Simulation summary

Mg2AlBiO6 [R3], -0.8% biaxial strain in the (0001) plane
functional: r2SCAN
conduction-band effective mass: 0.44 m_e

MgCdHg2Te4 [Pmm2]
functional: r2SCAN
conduction-band effective mass: 0.06 m_e

Na2BeGeSb2 [P3m1]
functional: PBEsol
conduction-band effective mass: 0.29 m_e

ZrTiPd2Si2 [R3m], +1.6% biaxial strain in the (11-20) plane
functional: r2SCAN
remark: doubtful
conduction-band effective mass: 1.05 m_e

C [C2/m], +1% uniaxial strain along [100], other dimensions held
functional: SCC-DFTB (tight binding)
conduction-band effective mass: 0.85 m_e
experiment: unstrained C (diamond, Fd-3m): electron mass 0.386 m_e (single crystal, conductivity, time-resolved cyclotron resonance)

InSbF6 [C2/m]
functional: PBEsol
remark: doubtful
conduction-band effective mass: 0.55 m_e

NaCaHfNbO6 [F-43m]
functional: PBEsol
conduction-band effective mass: 0.48 m_e

C2H12Ga2N2 [P2_1/c], under an applied pressure of 4 GPa
functional: r2SCAN+rVV10
conduction-band effective mass: 1.28 m_e

Li2InBiCl6 [R-3]
functional: PBEsol
conduction-band effective mass: 0.72 m_e

SnGe4S3Te2 [R3m], under biaxial strain of +1.6% in the (0001) plane
functional: PBEsol
remark: doubtful: the gap is so narrow that the bands may be inverted
conduction-band effective mass: 0.12 m_e

MgCu2F12 [P-4m2], at 2 GPa
functional: r2SCAN+D3(BJ)
remark: doubtful
conduction-band effective mass: 0.71 m_e

cubic perovskite NaNbO3
functional: PBEsol
remark: doubtful
conduction-band effective mass: 0.38 m_e

MgZnS2 [Pmc2_1], uniaxial [010] strain of -2.4%
functional: HSE06
conduction-band effective mass: 0.24 m_e

SrHOF [P63mc]
functional: r2SCAN+D3(BJ)
conduction-band effective mass: 0.51 m_e

YInTeSe [R3m]
functional: mTASK
conduction-band effective mass: 0.70 m_e

Cd7ZnS6Se2 [P3m1]
functional: TPSS
conduction-band effective mass: 0.13 m_e

C4O2S4 [P2_1/c], under an applied pressure of 1 GPa
functional: r2SCAN+D3(BJ)-ATM
conduction-band effective mass: 2.68 m_e

Pb2Cd3SeTe4 [Cm]
functional: r2SCAN
conduction-band effective mass: 0.62 m_e

Sc2S3 [Fddd]
functional: r2SCAN
remark: doubtful
conduction-band effective mass: 0.48 m_e

SnSi3O8 [C2], under biaxial strain of +4.5% in the (001) plane
functional: PBEsol
conduction-band effective mass: 0.82 m_e

r-BN, under an applied pressure of 1.5 GPa
functional: optB88-vdW
conduction-band effective mass: 0.50 m_e

Sr3Y2Cu2O5Se2 [I4/mmm], in the Sr3Sc2Cu2O5Se2 lattice
functional: PBEsol
conduction-band effective mass: 0.26 m_e

Lu8O8H7F [R3m], under an applied pressure of 5 GPa
functional: HSE06
conduction-band effective mass: 0.84 m_e

Y3ScIn4O12 [Pm]
functional: r2SCAN+D3(BJ)
conduction-band effective mass: 0.41 m_e